DFT results

Q: What does DFT (PBEsol) give for Rb2KAg3Sb2 (R-3m) (-1% biaxial strain in the (10-10) plane) (remark: doubtful)?
A: The hole conductivity effective mass (directional harmonic mean) is 0.621 mₑ.

Q: What does r2SCAN+D3(BJ) give for phenanthrene (C₁₄H₁₀) (at 2 GPa)?
A: The hole conductivity effective mass (directional harmonic mean) is 1.698 mₑ.

Q: What does MS1 give for MgLi₂SnS₄ (I4̄2m) (remark: doubtful)?
A: The hole conductivity effective mass (directional harmonic mean) is 0.834 mₑ.

Q: What does DFT (PBEsol) give for RbNbCl₆ (C2/m) (remark: doubtful: it relaxed to a cell whose proportions differ from the given one's by over 8%)?
A: The hole conductivity effective mass (directional harmonic mean) is 1.643 mₑ, the Hill-averaged shear modulus G_H is 4.75 GPa, the VRH-averaged elastic modulus E is 12.53 GPa, the ν_VRH is 0.319 and the longitudinal acoustic velocity (polycrystalline average) is 2.484 km s⁻¹.

Task: estimate the DFT (r2SCAN) result for BeMgGe₂P₄ (I4̄).
Answer: hole conductivity effective mass (directional harmonic mean) 0.320 mₑ

Q: What does DFT (r2SCAN) give for Cd₃Zn₅S₄Se₄ (P3m1) (at 4 GPa)?
A: The hole conductivity effective mass (directional harmonic mean) is 0.441 mₑ.

Q: What does DFT (PBEsol) give for SbIn₃S₄Te₂ (Cm) (remark: doubtful)?
A: The hole conductivity effective mass (directional harmonic mean) is 0.787 mₑ.

Task: estimate the PBEsol+D3(BJ) result for C₅N₄ (R3c) (remark: doubtful).
Answer: hole conductivity effective mass (directional harmonic mean) 3.475 mₑ

Q: What does DFT (PBEsol) give for RbKCu4Cl4I2 (Pm) (+4.5% biaxial strain in the (100) plane) (remark: doubtful)?
A: The hole conductivity effective mass (directional harmonic mean) is 4.984 mₑ.

Task: estimate the rev-vdW-DF2 result for WSSe (Pm).
Answer: hole conductivity effective mass (directional harmonic mean) 0.797 mₑ

Task: estimate the DFT (PBEsol) result for LuAl2GaN4 (Cmmm).
Answer: hole conductivity effective mass (directional harmonic mean) 0.583 mₑ, Hill-averaged shear modulus G_H 134.1 GPa, VRH-averaged elastic modulus E 335.6 GPa, ν_VRH 0.251 and longitudinal acoustic velocity (polycrystalline average) 7.387 km s⁻¹

Q: What does DFT (PBEsol) give for BaLa₂O₄ (Cmcm) (remark: doubtful)?
A: The hole conductivity effective mass (directional harmonic mean) is 1.722 mₑ.